crystal; symmetry; method; result
KBOS; Ima2, orthorhombic; r2SCAN+rVV10; volume 20.6 Å³/atom
Zr4C3N; Pm-3m, cubic; r2SCAN; "density 6.72 g/cm³; energy above competing phases -21 meV/atom; cohesive energy 7.58 eV/atom; states at Fermi level 0.19 per eV per atom"
ZrFe2Ir5; I4/mmm, tetragonal; r2SCAN; formation energy -0.45 eV/atom
LaOS; Cmce, orthorhombic; r2SCAN; magnetic moment 0.00 μB/atom